DFT results

amorphous In-Ga oxide (In:Ga = 1:2), O atom (neighbours Ga at 1.84 Å (which has 4 O), Ga at 1.86 Å (4 O), Ga at 2.00 Å (5 O)), defect-free, quenched sample 5, 1 eV broadening, energy scale calibrated to ZnO's measured peak
functional: LAK with a full core hole on r2SCAN geometries
remark: such values missed their lab check; a learned potential made the glass
onset of the O K-edge absorption (where the cross-section reaches 0.25 Mb): 532.16 eV
centroid of the O K-edge absorption (over 528 to 548 eV): 539.22 eV
peak energy of the O K-edge absorption (1st of 3 peaks): 533.9 eV
peak energy of the O K-edge absorption (2nd of 3 peaks): 540.5 eV
peak energy of the O K-edge absorption (3rd of 3 peaks): 546.8 eV

amorphous InGaZnO4 of low density (4.75 g/cm³), O atom (neighbours In at 2.01 Å (which has 5 O), In at 2.09 Å (6 O), In at 2.11 Å (6 O)), defect-free, quenched sample 6, 1 eV broadening, energy scale calibrated to ZnO's measured peak
functional: r2SCAN with half a core hole
remark: such values missed their lab check; a learned potential made the glass
onset of the O K-edge absorption (where the cross-section reaches 0.25 Mb): 531.49 eV
centroid of the O K-edge absorption (over 528 to 548 eV): 538.35 eV
peak energy of the O K-edge absorption (1st of 2 peaks): 533.8 eV
peak energy of the O K-edge absorption (2nd of 2 peaks): 538.9 eV

a-InGaO (In:Ga = 1:5), O atom (neighbours Ga at 1.89 Å (which has 4 O), Ga at 1.92 Å (4 O), In at 2.25 Å (5 O), In at 2.53 Å (5 O); 2.51 Å from the defect) at an O vacancy (charge +2; the missing O was bonded to 1 In and 3 Ga; nearest metals In at 2.0 Å, Ga at 2.2 Å, Ga at 2.4 Å, Ga at 2.8 Å and Ga at 3.3 Å), 1 eV broadening, energies calibrated against the measured ZnO peak
functional: r2SCAN with a full core hole
remark: such values missed their lab check; a learned potential made the glass; includes a lasting rearrangement of the glass
onset of the O K-edge absorption (where the cross-section reaches 0.25 Mb): 532.36 eV
centroid of the O K-edge absorption (over 528 to 548 eV): 538.42 eV
peak energy of the O K-edge absorption (1st of 3 peaks): 533.5 eV
peak energy of the O K-edge absorption (2nd of 3 peaks): 537.1 eV
peak energy of the O K-edge absorption (3rd of 3 peaks): 540.1 eV

amorphous In-Ga-Zn-O (In:Ga:Zn = 2:1:3), O atom (neighbours Ga at 1.82 Å (which has 4 O), Zn at 1.99 Å (4 O), Zn at 2.04 Å (5 O), Zn at 2.23 Å (5 O)), quenched sample no. 5, free of defects, convolved with a 1 eV broadening function, energies calibrated on the observed peak of ZnO
functional: r2SCAN with a full core hole
remark: such values missed their lab check; a learned potential made the glass
onset of the O K-edge absorption (where the cross-section reaches 0.25 Mb): 532.48 eV
centroid of the O K-edge absorption (over 528 to 548 eV): 538.44 eV
peak energy of the O K-edge absorption (1st of 3 peaks): 535.0 eV
peak energy of the O K-edge absorption (2nd of 3 peaks): 537.2 eV
peak energy of the O K-edge absorption (3rd of 3 peaks): 544.9 eV

a-GaZnO (Ga:Zn = 2:1), O atom (neighbours Ga at 1.86 Å (which has 4 O), Ga at 1.87 Å (4 O), Zn at 1.98 Å (4 O); 2.4 Å from the defect) at an O vacancy (charge +2; the missing O was bonded to 2 Ga and 1 Zn; nearest metals Zn at 1.7 Å, Ga at 2.2 Å, Ga at 2.6 Å, Ga at 3.1 Å and Zn at 3.1 Å), 1 eV broadening, energies calibrated against the measured ZnO peak
functional: LAK with a full core hole on r2SCAN geometries
remark: such values missed their lab check; a learned potential made the glass; includes a lasting rearrangement of the glass
onset of the O K-edge absorption (where the cross-section reaches 0.25 Mb): 532.83 eV
centroid of the O K-edge absorption (over 528 to 548 eV): 538.34 eV
peak energy of the O K-edge absorption (1st of 2 peaks): 534.8 eV
peak energy of the O K-edge absorption (2nd of 2 peaks): 540.7 eV

amorphous Ga-Zn oxide (Ga:Zn = 1:1), O atom (neighbours Zn at 1.86 Å (which has 3 O), Ga at 1.87 Å (4 O), Zn at 1.92 Å (4 O)), defect-free, quenched sample 5, 1 eV broadening, energy scale calibrated to ZnO's measured peak
functional: r2SCAN with half a core hole
remark: such values missed their lab check; a learned potential made the glass
onset of the O K-edge absorption (where the cross-section reaches 0.25 Mb): 531.85 eV
centroid of the O K-edge absorption (over 528 to 548 eV): 539.31 eV
peak energy of the O K-edge absorption (1st of 4 peaks): 534.4 eV
peak energy of the O K-edge absorption (2nd of 4 peaks): 538.1 eV
peak energy of the O K-edge absorption (3rd of 4 peaks): 542.9 eV
peak energy of the O K-edge absorption (4th of 4 peaks): 545.4 eV

amorphous In-Ga-Zn-O (In:Ga:Zn = 2:3:1), O atom (of a hydroxyl; neighbours Ga at 2.10 Å (which has 6 O), In at 2.29 Å (6 O), Zn at 2.32 Å (5 O); H at 0.989 Å; 0.99 Å from the defect) at interstitial H (charge +1; as a hydroxyl; nearest metals Ga at 2.5 Å, Zn at 2.6 Å, Zn at 2.8 Å, In at 2.9 Å and In at 2.9 Å), 1 eV broadening, energies calibrated against the measured ZnO peak
functional: r2SCAN with a full core hole
remark: such values missed their lab check; a learned potential made the glass
onset of the O K-edge absorption (where the cross-section reaches 0.25 Mb): 533.36 eV
centroid of the O K-edge absorption (over 528 to 548 eV): 539.17 eV
peak energy of the O K-edge absorption (1st of 2 peaks): 536.2 eV
peak energy of the O K-edge absorption (2nd of 2 peaks): 539.6 eV

amorphous In-Ga-Zn-O (In:Ga:Zn = 1:4:1), O atom (neighbours Ga at 1.97 Å (which has 5 O), Ga at 1.99 Å (6 O), In at 2.16 Å (6 O), In at 2.17 Å (6 O)), quenched sample no. 4, free of defects, convolved with a 1 eV broadening function, energies calibrated on the observed peak of ZnO
functional: r2SCAN with half a core hole
remark: such values missed their lab check; a learned potential made the glass
onset of the O K-edge absorption (where the cross-section reaches 0.25 Mb): 532.03 eV
centroid of the O K-edge absorption (over 528 to 548 eV): 539.43 eV
peak energy of the O K-edge absorption (1st of 4 peaks): 533.5 eV
peak energy of the O K-edge absorption (2nd of 4 peaks): 537.1 eV
peak energy of the O K-edge absorption (3rd of 4 peaks): 542.1 eV
peak energy of the O K-edge absorption (4th of 4 peaks): 545.4 eV

amorphous In-Ga-Zn-O (In:Ga:Zn = 10:1:1), O atom (neighbours In at 2.16 Å (which has 5 O), In at 2.18 Å (5 O), Zn at 2.22 Å (5 O), In at 2.29 Å (6 O); 2.15 Å from the defect) at an O vacancy (charge +2; the missing O was bonded to 2 In and 1 Zn; nearest metals Zn at 1.7 Å, In at 2.5 Å, In at 2.6 Å, In at 3.4 Å and In at 3.5 Å), 1 eV broadening, energies calibrated against the measured ZnO peak
functional: r2SCAN with a full core hole
remark: such values missed their lab check; a learned potential made the glass
onset of the O K-edge absorption (where the cross-section reaches 0.25 Mb): 531.18 eV
centroid of the O K-edge absorption (over 528 to 548 eV): 537.94 eV
peak energy of the O K-edge absorption (1st of 3 peaks): 532.9 eV
peak energy of the O K-edge absorption (2nd of 3 peaks): 537.2 eV
peak energy of the O K-edge absorption (3rd of 3 peaks): 539.2 eV

amorphous In-Ga-Zn-O (In:Ga:Zn = 1:1:2), O atom (neighbours Zn at 1.87 Å (which has 3 O), Zn at 1.96 Å (4 O), Zn at 1.97 Å (5 O), In at 2.26 Å (5 O); 2.96 Å from the defect) at an O vacancy (charge +2; the missing O was bonded to 1 Ga and 2 Zn; nearest metals Zn at 2.4 Å, Zn at 2.5 Å, Ga at 3.0 Å, Zn at 3.1 Å and Ga at 3.3 Å), 1 eV broadening, energies calibrated against the measured ZnO peak
functional: LAK with a full core hole on r2SCAN geometries
remark: such values missed their lab check; a learned potential made the glass
onset of the O K-edge absorption (where the cross-section reaches 0.25 Mb): 531.45 eV
centroid of the O K-edge absorption (over 528 to 548 eV): 538.76 eV
peak energy of the O K-edge absorption (1st of 3 peaks): 534.7 eV
peak energy of the O K-edge absorption (2nd of 3 peaks): 539.8 eV
peak energy of the O K-edge absorption (3rd of 3 peaks): 544.2 eV

a-InZnO (In:Zn = 1:5), random O atom, defects: none
functional: LAK with a full core hole on r2SCAN geometries
remark: such values missed their lab check; a learned potential made the glass
onset of the O K-edge absorption (where the cross-section reaches 0.25 Mb, with 1 eV broadening, calibrated to ZnO's measured peak, mean over 48 sites): 531.77 eV
onset of the O K-edge absorption (where the cross-section reaches 0.25 Mb, with 1 eV broadening, calibrated to ZnO's measured peak, lowest of 48 sites): 531.12 eV
onset of the O K-edge absorption (where the cross-section reaches 0.25 Mb, with 1 eV broadening, calibrated to ZnO's measured peak, highest of 48 sites): 532.44 eV
scatter (1σ) of the onset of the O K-edge absorption (over 48 sites): 0.32 eV
onset of the O K-edge absorption (where the cross-section reaches 0.25 Mb, with 1 eV broadening, calibrated to ZnO's measured peak, mean over the 6 sites where it's bonded to 2 In and 2 Zn): 531.63 eV
onset of the O K-edge absorption (where the cross-section reaches 0.25 Mb, with 1 eV broadening, calibrated to ZnO's measured peak, mean over the 4 sites where it's bonded to 1 In and 2 Zn): 531.31 eV

amorphous Ga-Zn oxide (Ga:Zn = 1:5), O atom (neighbours Ga at 1.83 Å (which has 4 O), Zn at 1.93 Å (4 O), Zn at 1.94 Å (4 O)), defect-free, quenched sample 2, 1 eV broadening, energy scale calibrated to ZnO's measured peak
functional: LAK with a full core hole on r2SCAN geometries
remark: such values missed their lab check; a learned potential made the glass
onset of the O K-edge absorption (where the cross-section reaches 0.25 Mb): 532.00 eV
centroid of the O K-edge absorption (over 528 to 548 eV): 538.75 eV
peak energy of the O K-edge absorption (1st of 3 peaks): 534.2 eV
peak energy of the O K-edge absorption (2nd of 3 peaks): 542.5 eV
peak energy of the O K-edge absorption (3rd of 3 peaks): 545.6 eV

a-InZnO (In:Zn = 1:2), O atom (neighbours Zn at 1.88 Å (which has 3 O), In at 2.16 Å (5 O), In at 2.23 Å (6 O), In at 2.51 Å (6 O); 2.62 Å from the defect) at an O vacancy (charge +2; the missing O was bonded to 2 In and 2 Zn; nearest metals In at 2.2 Å, Zn at 2.3 Å, Zn at 2.4 Å, In at 2.6 Å and Zn at 3.4 Å), 1 eV broadening, energies calibrated against the measured ZnO peak
functional: LAK with a full core hole on r2SCAN geometries
remark: such values missed their lab check; a learned potential made the glass; includes a lasting rearrangement of the glass
onset of the O K-edge absorption (where the cross-section reaches 0.25 Mb): 530.84 eV
centroid of the O K-edge absorption (over 528 to 548 eV): 538.38 eV
peak energy of the O K-edge absorption (1st of 4 peaks): 533.1 eV
peak energy of the O K-edge absorption (2nd of 4 peaks): 537.6 eV
peak energy of the O K-edge absorption (3rd of 4 peaks): 539.2 eV
peak energy of the O K-edge absorption (4th of 4 peaks): 544.5 eV

a-InZnO (In:Zn = 1:1), O atom (neighbours Zn at 1.93 Å (which has 4 O), Zn at 1.95 Å (4 O), Zn at 1.98 Å (4 O), In at 2.29 Å (6 O)), quenched sample no. 5, free of defects, convolved with a 1 eV broadening function, energies calibrated on the observed peak of ZnO
functional: r2SCAN with half a core hole
remark: such values missed their lab check; a learned potential made the glass
onset of the O K-edge absorption (where the cross-section reaches 0.25 Mb): 531.68 eV
centroid of the O K-edge absorption (over 528 to 548 eV): 538.98 eV
peak energy of the O K-edge absorption (1st of 4 peaks): 534.4 eV
peak energy of the O K-edge absorption (2nd of 4 peaks): 537.2 eV
peak energy of the O K-edge absorption (3rd of 4 peaks): 542.1 eV
peak energy of the O K-edge absorption (4th of 4 peaks): 545.2 eV

amorphous Ga-Zn oxide (Ga:Zn = 1:2), O atom (of a hydroxyl; neighbours Zn at 1.91 Å (which has 4 O), Zn at 1.96 Å (4 O); H at 0.984 Å; 0.98 Å from the defect) at interstitial H (charge +1; as a hydroxyl; nearest metals Zn at 2.3 Å, Zn at 2.4 Å, Ga at 2.5 Å, Zn at 2.8 Å and Zn at 3.0 Å), 1 eV broadening, energy scale calibrated to ZnO's measured peak
functional: r2SCAN with a full core hole
remark: such values missed their lab check; a learned potential made the glass
onset of the O K-edge absorption (where the cross-section reaches 0.25 Mb): 533.35 eV
centroid of the O K-edge absorption (over 528 to 548 eV): 539.51 eV
peak energy of the O K-edge absorption (1st of 2 peaks): 538.2 eV
peak energy of the O K-edge absorption (2nd of 2 peaks): 545.0 eV

amorphous In-Ga-Zn-O (In:Ga:Zn = 5:1:6), O atom (neighbours Zn at 1.82 Å (which has 3 O), In at 2.09 Å (5 O), In at 2.10 Å (5 O)), quenched sample no. 5, free of defects, convolved with a 1 eV broadening function, energies calibrated on the observed peak of ZnO
functional: LAK with a full core hole on r2SCAN geometries
remark: such values missed their lab check; a learned potential made the glass
onset of the O K-edge absorption (where the cross-section reaches 0.25 Mb): 531.39 eV
centroid of the O K-edge absorption (over 528 to 548 eV): 538.62 eV
peak energy of the O K-edge absorption (1st of 3 peaks): 533.4 eV
peak energy of the O K-edge absorption (2nd of 3 peaks): 537.8 eV
peak energy of the O K-edge absorption (3rd of 3 peaks): 545.8 eV

amorphous In-Ga-Zn-O (In:Ga:Zn = 2:1:1), O atom (neighbours Ga at 1.86 Å (which has 4 O), Ga at 1.95 Å (5 O), Ga at 1.97 Å (4 O)), quenched sample no. 7, free of defects, convolved with a 1 eV broadening function, energies calibrated on the observed peak of ZnO
functional: r2SCAN with half a core hole
remark: such values missed their lab check; a learned potential made the glass
onset of the O K-edge absorption (where the cross-section reaches 0.25 Mb): 532.72 eV
centroid of the O K-edge absorption (over 528 to 548 eV): 539.08 eV
peak energy of the O K-edge absorption (the only peak): 536.1 eV

a-GaZnO (Ga:Zn = 5:1), O atom (neighbours Ga at 1.85 Å (which has 4 O), Ga at 1.87 Å (4 O), Zn at 2.00 Å (4 O)), quenched sample no. 7, free of defects, convolved with a 1 eV broadening function, energies calibrated on the observed peak of ZnO
functional: LAK with a full core hole on r2SCAN geometries
remark: such values missed their lab check; a learned potential made the glass
onset of the O K-edge absorption (where the cross-section reaches 0.25 Mb): 532.75 eV
centroid of the O K-edge absorption (over 528 to 548 eV): 538.40 eV
peak energy of the O K-edge absorption (1st of 2 peaks): 535.8 eV
peak energy of the O K-edge absorption (2nd of 2 peaks): 539.0 eV

amorphous In-Ga-Zn-O (In:Ga:Zn = 1:2:1), O atom (neighbours Ga at 1.85 Å (which has 4 O), Ga at 1.87 Å (4 O), Zn at 1.94 Å (3 O); 2.62 Å from the defect) at an O vacancy (charge 0; the missing O was bonded to 2 In, 1 Ga and 1 Zn; nearest metals Zn at 1.7 Å, In at 2.1 Å, In at 2.1 Å, Ga at 2.5 Å and In at 3.3 Å), 1 eV broadening, energies calibrated against the measured ZnO peak
functional: r2SCAN with half a core hole
remark: such values missed their lab check; a learned potential made the glass
onset of the O K-edge absorption (where the cross-section reaches 0.25 Mb): 532.74 eV
centroid of the O K-edge absorption (over 528 to 548 eV): 539.15 eV
peak energy of the O K-edge absorption (1st of 4 peaks): 534.6 eV
peak energy of the O K-edge absorption (2nd of 4 peaks): 537.9 eV
peak energy of the O K-edge absorption (3rd of 4 peaks): 543.1 eV
peak energy of the O K-edge absorption (4th of 4 peaks): 546.0 eV

amorphous-phase In$_{2}$O$_{3}$, O atom (neighbours In at 2.06 Å (which has 5 O), In at 2.15 Å (5 O), In at 2.20 Å (5 O), In at 2.33 Å (6 O)), quenched sample no. 6, free of defects, convolved with a 1 eV broadening function, energies calibrated on the observed peak of ZnO
functional: r2SCAN with a full core hole
remark: such values missed their lab check; a learned potential made the glass
onset of the O K-edge absorption (where the cross-section reaches 0.25 Mb): 531.60 eV
centroid of the O K-edge absorption (over 528 to 548 eV): 538.34 eV
peak energy of the O K-edge absorption (1st of 2 peaks): 533.2 eV
peak energy of the O K-edge absorption (2nd of 2 peaks): 538.4 eV

amorphous In-Ga-Zn-O (In:Ga:Zn = 1:1:4), O atom (of those within 4 Å) whose 1s level changes most at an O vacancy (charge +2)
functional: r2SCAN with half a core hole
remark: such values missed their lab check; a learned potential made the glass; some sites include a lasting rearrangement of the glass
onset of the O K-edge absorption (where the cross-section reaches 0.25 Mb, with 1 eV broadening, calibrated to ZnO's measured peak, mean over the 4 sites where it's bonded to 4 Zn): 531.62 eV
centroid of the O K-edge absorption (over 528 to 548 eV, with 1 eV broadening, calibrated to ZnO's measured peak, mean over 24 sites): 538.66 eV
centroid of the O K-edge absorption (over 528 to 548 eV, with 1 eV broadening, calibrated to ZnO's measured peak, lowest of 24 sites): 537.80 eV
centroid of the O K-edge absorption (over 528 to 548 eV, with 1 eV broadening, calibrated to ZnO's measured peak, highest of 24 sites): 539.13 eV
scatter (1σ) of the centroid of the O K-edge absorption (over 24 sites): 0.29 eV
centroid of the O K-edge absorption (over 528 to 548 eV, with 1 eV broadening, calibrated to ZnO's measured peak, mean over the 4 sites where it's bonded to 1 Ga and 3 Zn): 538.77 eV

amorphous-phase Ga$_{2}$O$_{3}$, O atom (neighbours Ga at 1.91 Å (which has 4 O), Ga at 1.93 Å (5 O), Ga at 2.24 Å (5 O), Ga at 2.27 Å (5 O); 1.55 Å from the defect) at an O vacancy (charge +2; the missing O was bonded to 3 Ga; nearest metals Ga at 1.7 Å, Ga at 2.0 Å, Ga at 2.8 Å, Ga at 3.3 Å and Ga at 3.3 Å), 1 eV broadening, energies calibrated against the measured ZnO peak
functional: LAK with a full core hole on r2SCAN geometries
remark: such values missed their lab check; a learned potential made the glass; includes a lasting rearrangement of the glass
onset of the O K-edge absorption (where the cross-section reaches 0.25 Mb): 532.21 eV
centroid of the O K-edge absorption (over 528 to 548 eV): 538.47 eV
peak energy of the O K-edge absorption (1st of 2 peaks): 533.4 eV
peak energy of the O K-edge absorption (2nd of 2 peaks): 540.4 eV

amorphous In-Ga-Zn-O (In:Ga:Zn = 3:1:1), O atom (neighbours Ga at 1.91 Å (which has 4 O), Zn at 2.05 Å (4 O), In at 2.27 Å (5 O), In at 2.32 Å (5 O); 2.73 Å from the defect) at an O vacancy (charge 0; the missing O was bonded to 3 In; nearest metals In at 1.7 Å, In at 1.9 Å, In at 2.0 Å, In at 3.6 Å and Zn at 3.7 Å), 1 eV broadening, energies calibrated against the measured ZnO peak
functional: LAK with a full core hole on r2SCAN geometries
remark: such values missed their lab check; a learned potential made the glass
onset of the O K-edge absorption (where the cross-section reaches 0.25 Mb): 531.18 eV
centroid of the O K-edge absorption (over 528 to 548 eV): 538.28 eV
peak energy of the O K-edge absorption (1st of 2 peaks): 534.0 eV
peak energy of the O K-edge absorption (2nd of 2 peaks): 537.9 eV

a-InGaO (In:Ga = 2:1), O atom (neighbours Ga at 2.00 Å (which has 5 O), In at 2.09 Å (5 O), In at 2.16 Å (6 O), In at 2.44 Å (7 O)), quenched sample no. 2, free of defects, convolved with a 1 eV broadening function, energies calibrated on the observed peak of ZnO
functional: LAK with a full core hole on r2SCAN geometries
remark: such values missed their lab check; a learned potential made the glass
onset of the O K-edge absorption (where the cross-section reaches 0.25 Mb): 531.60 eV
centroid of the O K-edge absorption (over 528 to 548 eV): 538.64 eV
peak energy of the O K-edge absorption (1st of 3 peaks): 533.8 eV
peak energy of the O K-edge absorption (2nd of 3 peaks): 539.8 eV
peak energy of the O K-edge absorption (3rd of 3 peaks): 545.3 eV